Computed values

Within WC, substitutional zirconium on the tantalum site in TaVPd6 (P4/mmm) (site fraction 1/4) is found to have a density of states within about 0.4 eV of the Fermi level of 0.703 states/eV per atom, a net spin moment of the cell of 8.023 μB and a largest spin moment on one atom of 1.955 μB.
Within PBEsol, a neutral platinum vacancy (9-fold site) in Ca3Pt4Si2 (C2/m) (27-atom supercell) is found to have a density of states within about 0.4 eV of the Fermi level of 0.480 states/eV per atom.
LaZnSi (P63/mmc) was studied in SG4, where its density of states within about 0.4 eV of the Fermi level equals 0.624 states/eV per atom.
Within r2SCAN+SOC, Pb substituting for Hf (6-fold site) in Hf3Si2 (P4/mbm) (1 in 18) is found to have a density of states within about 0.4 eV of the Fermi level of 0.548 states/eV per atom.
Substitutional aluminum on the gallium site (site 2 of 3) in Y2Pt3PdGa4 (C222) (site fraction 1/12) was studied in HSE06, where its density of states within about 0.4 eV of the Fermi level equals 0.423 states/eV per atom.
Substitutional cobalt on the chromium site in ScMoCr4 (F-43m) (dopant: Co, 6.25%) was studied in r2SCAN, where its density of states within about 0.4 eV of the Fermi level equals 0.863 states/eV per atom.
Within r2SCAN, substitutional germanium on the antimony site (site 1 of 3) in Ba2AgZn3Sb4 (C222) (site fraction 1/12) (remark: doubtful) is found to have a density of states within about 0.4 eV of the Fermi level of 0.210 states/eV per atom.
Within mBEEF, HfPtCd (P21/m) is found to have a density of states within about 0.4 eV of the Fermi level of 0.459 states/eV per atom.
A neutral Ru-on-W antisite in Ta3NbW2Ru2 (Pmm2) (32-atom cell) was studied in HSEsol (remark: doubtful: the average over energy may be far from the value at the Fermi level itself, and can even change the other way), where its density of states within about 0.4 eV of the Fermi level equals 0.326 states/eV per atom.
Ta15W (Pm-3m) was studied in OFR2, where its density of states within about 0.4 eV of the Fermi level equals 1.261 states/eV per atom.
Within PBEsol, Ta3CuAu2Zn6 (Cmmm) is found to have a density of states within about 0.4 eV of the Fermi level of 0.368 states/eV per atom, a shear modulus (Hill average) of 57.97 GPa, a Young's modulus (Hill average) of 154.8 GPa, a highest zone-centre vibration of the computed cell of 205.2 cm⁻¹, an energy of mixing from TaCuZn2 and TaAuZn2 in the P4/mmm structure of -4.624 meV/atom and a Poisson's ratio (Hill average) of 0.335.
Substitutional carbon on the phosphorus site in PdWP2 (P63/mmc) (site fraction 1/16) was studied in PBEsol, where its density of states within about 0.4 eV of the Fermi level equals 0.286 states/eV per atom.